With r2SCAN+rVV10, we obtain for tetragonal Cu2BeGeSe4 [#121] an energy of formation of -0.42 eV/atom.
With r2SCAN meta-GGA, we obtain for orthorhombic Ru7RhGe12 [#18] a volume of 15.2 Å³/atom.